Formula & Symmetry & Case & Theory & Remark & Result \\
\hline
orthorhombic Mo$_{2}$CrN$_{3}$ & Cmc2$_{1}$, #36 & under biaxial strain of +1.2% in the (001) plane & PET-OMat-S (machine-learned potential) & - & strain-induced change in total energy 2.929 meV/atom; average in-plane stress (tensile positive) 3.986 GPa \\
cubic FePtNi$_{6}$ & Fm-3m, #225 & under biaxial strain of +2% in the (111) plane & EAM (force field) & - & strain-induced change in total energy 9.903 meV/atom; average in-plane stress (tensile positive) 6.779 GPa \\
hexagonal InMnO$_{3}$ & P6$_{3}$/mmc, #194 & under biaxial strain of -0.8% in the (0001) plane & PET-OMat-S (machine-learned potential) & not the ground state & strain-induced change in total energy 1.325 meV/atom; average in-plane stress (tensile positive) -2.204 GPa \\
trigonal AgCuCl$_{2}$ & P3m1, #156 & under biaxial strain of +2.4% in the (0001) plane & RPBE & - & strain-induced change in total energy 2.978 meV/atom; average in-plane stress (tensile positive) 0.718 GPa \\
La2SSe2 & P-6m2 & +1.2% biaxial strain in the (10-10) plane & r²SCAN & - & strain-induced change in total energy 2.000 meV/atom; average in-plane stress (tensile positive) 0.794 GPa \\
orthorhombic ordered W$_{0.75}$Mo$_{0.25}$O$_{3}$ & Pmm2, #25 & -3% strain applied along the [001] axis & PBEsol & - & strain-induced change in total energy 9.322 meV/atom; stress along the uniaxial loading direction (positive for tension) -7.658 GPa \\
K3ZnH5 & I4/mcm & -0.75% biaxial strain in the (001) plane & PET-MAD-S 1.6 (machine-learned potential) & - & strain-induced change in total energy 0.208 meV/atom; average in-plane stress (tensile positive) -0.263 GPa \\
rhombohedral ordered Si$_{0.5}$Ge$_{0.25}$Sn$_{0.25}$ & R3m, #160 & under biaxial strain of -3% in the (10-10) plane & GFN1-xTB (tight binding) & - & strain-induced change in total energy 18.70 meV/atom; average in-plane stress (tensile positive) -3.959 GPa \\